[r²SCAN] HfZr4Zn5 in P4/mmm, Ti substituting for Hf, 1 in 4: a-axis lattice constant = 3.305 Å, cell parameter along the c axis = 16.56 Å, mean dopant-site bond length (CN = 8) = 2.757 Å, relative variation of the volume per atom = -0.645 %
[GGA-PBEsol] Pt4Pd4Bi (100) in I4/mmm, t_film = 4.2 Å: electron work function = 5.00 eV
[r²SCAN] TiGa2 in I41/amd, (001) surface, 12.1 Å film: ⟨dNN⟩ = 2.685 Å, distance between the top and bottom atomic planes of the slab = 10.43 Å, shortest nearest-neighbor distance = 2.650 Å
[rVV10] NbWMoS6 in P3m1, point defect Ta_Nb, sublattice concentration 1/4 (remark: doubtful: the cells may differ in a second way, such as a distortion that only some of them made, so their differences needn't come from the stated change): near-Fermi-level density of states (DOS, window half-width ≈ 0.4 eV) = 0.262 states/eV per atom
[GGA-PBEsol] AlBN2 in R3m: computed largest gap near EF = 2.999 eV, computed HOMO-LUMO energy gap ΔEHL = 2.999 eV
[N12] Co2Pt in I41/amd, (001) surface, 11.0 Å film (remark: doubtful): electron spin polarization in an energy window around EF = -67.80 %
[PET-OMat-S (machine-learned potential)] RhPtCu4 (110) in P4/mmm, t_film = 7.7 Å: surface formation energy = 1.78 J/m2
[r2SCAN+SOC] TiPtAg in P2/m: near-Fermi-level density of states (DOS, window half-width ≈ 0.4 eV) = 0.780 states/eV per atom, largest local magnetic moment (spin contribution) = 0.806 μB, maximum magnitude of the site-projected orbital moment = 0.023 μB
[r2SCAN+SOC] C40 TaSi2 in P6422, (11-20) surface, 10.3 Å film: near-Fermi-level density of states (DOS, window half-width ≈ 0.2 eV) = 0.420 states/eV per atom
[r2SCAN+rVV10] TaCoGe in F-43m, point defect Ni_Co, sublattice concentration 1/8: substitution energy E_sub = 0.75 eV
[GGA-PBEsol] YNi4Cu8 in C2/m, neutral point defect V_Cu (10-fold site), supercell of 26 atoms: near-Fermi-level density of states (DOS, window half-width ≈ 0.4 eV) = 0.659 states/eV per atom
[PET-OMat-S (machine-learned potential)] Ru2PtAl3 in P4/mmm: volume = 13.8 Å^3/atom
[GGA-PBEsol] U2Ru2Sn in P4/mbm, (100) surface, 7.5 Å film: computed energy band gap = 0.00 eV
[BEEF-vdW] IrPtGe2 (001) in P21/m, t_film = 6.2 Å (remark: doubtful: it includes the strain energy of another functional's geometry): surface formation energy = 1.28 J/m2
[r²SCAN] TiIrCuAl (110) in F-43m, t_film = 10.7 Å: near-Fermi-level density of states (DOS, window half-width ≈ 0.2 eV) = 0.633 states/eV per atom
[HSE] Sr3Cu2Fe2As4 in P-3m1, neutral point defect V_Cu, supercell of 33 atoms (remark: doubtful: the cells may be in different spin or electronic states, so their differences needn't come from the stated change): near-Fermi-level density of states (DOS, window half-width ≈ 0.4 eV) = 0.184 states/eV per atom, electron spin polarization in an energy window around EF = 7.84 %, total spin moment ms of the cell = 22.96 μB
[PBEsol+DMFT] Fe3Pt (0001) in P63/mmc, t_film = 6.4 Å: maximum long-time d-shell magnetic moment in the paramagnetic phase = 2.539 μB, maximum equal-time d-shell moment = 2.781 μB
[HSE] nickel selenite (NiSeO3) in Pnma (remark: not the ground state): a-axis lattice constant = 5.902 Å, b = 7.543 Å, cell parameter along the c axis = 4.949 Å
[TM] YPtZnAl2 in I4mm, neutral point defect H_i, supercell of 25 atoms: near-Fermi-level density of states (DOS, window half-width ≈ 0.4 eV) = 0.472 states/eV per atom
[LDA] AlB2-type vanadium diboride in P6/mmm, point defect Ni_V, sublattice concentration 1/8 (remark: doubtful: it includes the strain energy of another functional's geometry): substitution energy E_sub = 3.11 eV
[EAM (force field)] FeCoPt (11-20) in P-6m2, t_film = 6.1 Å: surface formation energy = 2.25 J/m2
[r²SCAN] ScIn2CrS6 in R3, neutral point defect Cr_Sc, supercell of 40 atoms: total spin moment ms of the cell = 15 μB, largest local magnetic moment (spin contribution) = 2.968 μB
[GGA-PBEsol] Ti2Pt3Zn (100) in C2/m, t_film = 4.1 Å: net magnetic moment μ = 0.00 μ_B/atom
[r2SCAN+rVV10] Heusler Co2MnGa, point defect Pb_Mn, sublattice concentration 1/8: near-Fermi-level density of states (DOS, window half-width ≈ 0.4 eV) = 0.718 states/eV per atom, electron spin polarization in an energy window around EF = -0.37 %, total spin moment ms of the cell = 34.63 μB, largest local magnetic moment (spin contribution) = 3.175 μB
[SOGGA] Cu2SeS in P21: computed energy band gap = 0.00 eV
[HSE] Na2ZnPH (100) in P21/m, t_film = 12.0 Å: computed smallest valence-to-conduction band gap at the same k-point = 1.606 eV
[r²SCAN] Heusler NbCo2Al in Fm-3m, point defect Cu_Co, 12.5% Cu-doped: near-Fermi-level density of states (DOS, window half-width ≈ 0.4 eV) = 0.294 states/eV per atom, electron spin polarization in an energy window around EF = 16.88 %, total spin moment ms of the cell = 7.613 μB, largest local magnetic moment (spin contribution) = 1.333 μB
[GGA-PBEsol] LiLa2O3H (010) in Immm, t_film = 3.7 Å: ionization energy = 4.52 eV
[r²SCAN] AlGeO3 (11-20) in P-31m, t_film = 4.8 Å: E_vac − E_CBM = 5.13 eV
[HSE] Ta3Nb4 in I4/mmm, point defect Zr_Ta (site 1 of 2), sublattice concentration 1/15: substitution energy E_sub = 0.53 eV
[HSE] CmCdO2 in P4/mmm: largest local magnetic moment (spin contribution) = 6.536 μB
[r2SCAN+SOC] ScNiAl4 in P21/m, point defect Ga_Al (4-fold site), sublattice concentration 1/16: substitution energy E_sub = 0.11 eV